the oxygen-vacancy–nitrogen complex near the interface of m-HfO<sub>2</sub>(001) grown on a-SiO<sub>2</sub> (d = 1.5 Å from interface 1 into m-HfO<sub>2</sub>) was studied in HISS (remark: one site in one model; not checked against measurements), where its binding energy (positive if bound) relative to a free N atom (charge 0 before and after) equals 6.55 eV, its binding energy (positive if bound) relative to a free N atom (charge -1 before and after) equals 9.71 eV and its binding energy (positive if bound) relative to a free N atom (Fermi level at the CBM of monoclinic HfO2) equals 9.71 eV.
N-decorated O vacancy near the interface of amorphous Al<sub>2</sub>O<sub>3</sub> on amorphous InGaZnO<sub>4</sub> (a-InGaZnO<sub>4</sub> side of interface 1, d = 6.4 Å) was studied in r²SCAN (remark: one site in one model; the defect moves or rebonds away from this site; a lower structure may be missing; the passivant doesn't stay bonded at the defect; includes a wider rearrangement of the stack; an unsure charge correction; its depth differs with its charge; not checked against measurements), where its binding energy (positive if bound) relative to a free N atom (Fermi level at the VBM of amorphous InGaZnO4) equals 4.52 eV.